First-principles data

Calculations on Sn3GeSi3 (No. 8) (+1.5% shear strain between [001] and [010]) with GGA-PBEsol yield a DOS within ~0.4 eV of E_F of 0.086 states/eV per atom, an E(ε) − E(0) of 0.778 meV per atom and a stress in shear of 0.644 GPa. With r²SCAN, we obtain for Na2Cr9O19 (C2/m) a net magnetic moment μ of 0.60 μB/atom. Calculations on a 2D sheet of SnCuO2 with PBE+D3(BJ)+U (remark: doubtful) yield an E_vac − E_F of 5.32 eV. Calculations on MoHfCN (No. 160) with GGA-PBEsol (remark: doubtful: it includes the strain energy of another functional's geometry) yield a ΔH_f of -0.99 eV/atom.